| Crystal | Symmetry | Theory | Remark | Highest optical phonon frequency at Γ [cm^-1] |
|---|---|---|---|---|
| CdMnTe2 | Pmn21 | PET-OMat-S (machine-learned potential) | not the ground state; without LO-TO splitting | 183 |
| Mg4CdO5 | Immm | MACE-MPA-0 (machine-learned potential) | without LO-TO splitting | 574 |